- GdIr4B (#191): DFT (r2SCAN) theoretical density 16.77 g/cc, ΔE vs. competing phases 67 meV per atom, cohesive energy (E_coh) 6.97 eV per atom, total density of states (TDOS) at EF 0.70 per eV per atom
- Ho3Tl5 (#63): DFT-PBE ΔHf -0.27 eV per atom